Simulation summary

crystal	space group	method	result
Ag3TiSe4	P-43m	r2SCAN+rVV10	⟨q_Bader⟩(Ag) 0.30 e; ⟨q_Bader⟩(Ti) 1.61 e; ⟨q_Bader⟩(Se) -0.63 e
CrMnFeSb	F-43m	r2SCAN	⟨q_Bader⟩(Cr) 0.43 e; ⟨q_Bader⟩(Mn) 0.35 e; ⟨q_Bader⟩(Fe) -0.15 e; ⟨q_Bader⟩(Sb) -0.62 e
Cr6MgP4	P-6m2	r2SCAN	⟨q_Bader⟩(Mg) 1.65 e; ⟨q_Bader⟩(Cr) 0.76 e; ⟨q_Bader⟩(P) -1.55 e
Al2Y3Zn4	C2/m	r2SCAN	⟨q_Bader⟩(Y) 1.59 e; ⟨q_Bader⟩(Zn) -1.15 e; ⟨q_Bader⟩(Al) -0.09 e
hexagonal GaInO3	-	r2SCAN	⟨q_Bader⟩(In) 1.97 e; ⟨q_Bader⟩(Ga) 1.98 e; ⟨q_Bader⟩(O) -1.32 e
Rh2ScSr	P4/mmm	r2SCAN	⟨q_Bader⟩(Sr) 1.19 e; ⟨q_Bader⟩(Sc) 1.57 e; ⟨q_Bader⟩(Rh) -1.38 e
AgBa4F10	R-3m	r2SCAN	⟨q_Bader⟩(Ag) 1.28 e; ⟨q_Bader⟩(Ba) 1.72 e; ⟨q_Bader⟩(F) -0.81 e
BeBr4RbTl	P2_1/m	r2SCAN+rVV10	⟨q_Bader⟩(Rb) 0.84 e; ⟨q_Bader⟩(Tl) 0.73 e; ⟨q_Bader⟩(Be) 1.68 e; ⟨q_Bader⟩(Br) -0.81 e
BaCo2N2	I4/mcm	r2SCAN	⟨q_Bader⟩(Ba) 1.37 e; ⟨q_Bader⟩(Co) 0.58 e; ⟨q_Bader⟩(N) -1.26 e
Ca2Au3	Cmcm	r2SCAN	⟨q_Bader⟩(Ca) 1.44 e; ⟨q_Bader⟩(Au) -0.96 e
CuGaY2	P2_1/m	r2SCAN	⟨q_Bader⟩(Y) 1.56 e; ⟨q_Bader⟩(Cu) -1.44 e; ⟨q_Bader⟩(Ga) -1.69 e
Se3Ta2	C2/m	r2SCAN+rVV10	⟨q_Bader⟩(Ta) 1.28 e; ⟨q_Bader⟩(Se) -0.85 e
Au3Sb2	R-3m	r2SCAN	⟨q_Bader⟩(Au) -0.42 e; ⟨q_Bader⟩(Sb) 0.63 e
La4PtO7	C2/m	r2SCAN	⟨q_Bader⟩(La) 2.10 e; ⟨q_Bader⟩(Pt) 0.75 e; ⟨q_Bader⟩(O) -1.31 e
Mg3NiSi3	C2/m	r2SCAN	⟨q_Bader⟩(Mg) 1.61 e; ⟨q_Bader⟩(Ni) -1.06 e; ⟨q_Bader⟩(Si) -1.25 e
AsBi2Pd8	C2/m	r2SCAN	⟨q_Bader⟩(Pd) -0.17 e; ⟨q_Bader⟩(Bi) 0.58 e; ⟨q_Bader⟩(As) 0.23 e
AsSc2Te	R3m	r2SCAN	⟨q_Bader⟩(Sc) 1.60 e; ⟨q_Bader⟩(As) -1.88 e; ⟨q_Bader⟩(Te) -1.31 e
C12H16O7	P-1	r2SCAN+rVV10	⟨q_Bader⟩(C) 0.59 e; ⟨q_Bader⟩(H) 0.06 e; ⟨q_Bader⟩(O) -1.15 e
Cs3RbK2As2	P3m1	r2SCAN+rVV10	⟨q_Bader⟩(Cs) 0.60 e; ⟨q_Bader⟩(Rb) 0.68 e; ⟨q_Bader⟩(K) 0.70 e; ⟨q_Bader⟩(As) -1.94 e
C18H14N4S3	C2/c	r2SCAN+rVV10	⟨q_Bader⟩(C) 0.15 e; ⟨q_Bader⟩(H) 0.05 e; ⟨q_Bader⟩(N) -1.31 e; ⟨q_Bader⟩(S) 0.62 e
ClNb3O7	Pnma	r2SCAN	⟨q_Bader⟩(Nb) 2.87 e; ⟨q_Bader⟩(O) -1.14 e; ⟨q_Bader⟩(Cl) -0.67 e
Ce2MnO2Te2	C2/m	r2SCAN	⟨q_Bader⟩(Ce) 1.93 e; ⟨q_Bader⟩(Mn) 1.23 e; ⟨q_Bader⟩(O) -1.35 e; ⟨q_Bader⟩(Te) -1.19 e
HfZn2Al	P4/mmm	r2SCAN	⟨q_Bader⟩(Hf) 1.14 e; ⟨q_Bader⟩(Zn) -0.61 e; ⟨q_Bader⟩(Al) 0.07 e
PtRh2Sb	P4/mmm	r2SCAN	⟨q_Bader⟩(Rh) -0.17 e; ⟨q_Bader⟩(Pt) -0.54 e; ⟨q_Bader⟩(Sb) 0.87 e